Calculated properties

According to evGW0@r²SCAN, CdAgCl$_{3}$ in P$\bar{3}$1m, #162 (fixed MgAgCl$_{3}$ cell) has a calculated band gap E$_{g}$ of 4.6 eV.

At the LDA level, ordered AgInSe$_{0.5}$S$_{1.5}$ in C2, #5 ((001) biaxial strain, ε = +0.5%) shows a strain energy of 0.248 meV per atom and an average in-plane stress (tensile positive) of 0.329 GPa.

According to rev-vdW-DF2, NiAlGe in F-43m (+2.4% uniaxial strain along [110]) has a DOS near E$_{F}$ (about ±0.2 eV) of 0.358 states/eV per atom, an average v$_{F}$ of 8.503 10⁵ m/s, a strain energy of 3.592 meV per atom and a longitudinal stress in uniaxial tension (+) or compression (−) of 3.307 GPa.

At the r2SCAN level, ScZr2Si in I-4m2 (remark: without LO-TO splitting) shows an ω$_{max}$(Γ) of 259 cm⁻¹.

At the r2SCAN level, ordered AlP$_{0.6}$Sb$_{0.4}$ in R3m, #160 ((10$\bar{1}$0) biaxial strain, ε = -1.5%) shows a (10$\bar{1}$0) out-of-plane strain of 0.988 %.

According to LDA, CoN in F-43m (-1.5% uniaxial strain along [110]) has a DOS near E$_{F}$ (about ±0.2 eV) of 0.687 states/eV per atom, an average v$_{F}$ of 5.115 10⁵ m/s, a strain energy of 1.154 meV per atom and a longitudinal stress in uniaxial tension (+) or compression (−) of -2.687 GPa.

At the HSE12s level, LaAu$_{4}$Ag$_{2}$ in I4/mmm, #139 shows a DOS near E$_{F}$ (about ±0.2 eV) of 0.436 states/eV per atom.

According to PBEsol on HSE06 bands + SOC, InBPSb in R3m, #160 (-1% [0001] uniaxial strain) has a directionally averaged electron mobility at 300 K of 317.8 cm²/(V s), an electron mobility μ$_{e}$ in the loading direction at T = 300 K of 326.6 cm²/(V s), a mean transverse electron mobility (⊥ to the loading axis, 300 K) of 313.4 cm²/(V s), an isotropically averaged hole mobility (T = 300 K) of 1120 cm²/(V s) and a μ$_{p}$ (⊥ stress, avg., 300 K) of 1484 cm²/(V s).

According to PBEsol, ZnTl$_{2}$SnSb$_{4}$ in I$\bar{4}$2m, #121 (remark: without LO-TO splitting) has an ω$_{max}$(Γ) of 182 cm⁻¹.

At the SevenNet-0 (machine-learned potential) level, BSi$_{2}$Sb in I$\bar{4}$2d, #122 shows a formation energy from the elements of 0.1 eV/atom.

At the PBEsol level, In$_{5}$AlP$_{2}$As$_{4}$ in R3, #146 shows a harmonic average of the effective mass of holes over crystal directions of 0.088 m_e, a G$_{H}$ of 29.63 GPa, a polycrystalline Young's modulus (Hill) of 76.60 GPa, a c$_{11}$ of 104.5 GPa, a c$_{12}$ of 45.04 GPa and a c$_{13}$ of 33.37 GPa.

At the MS1 level, Y$_{5}$Mg in P$\bar{6}$m2, #187 shows a cell volume per atom of 33 Å³/atom.